compound & space group & system & method & result \\
\hline
β-silicon nitride & P6$_{3}$/m, #176 & (0001) slab, thickness t = 5.8 Å & PBE & VBM depth below vacuum 6.17 eV \\
CoAsS & P213 & - & PBEsol & hole effective mass m$_{h}$* harmonically averaged over directions 0.472 mₑ \\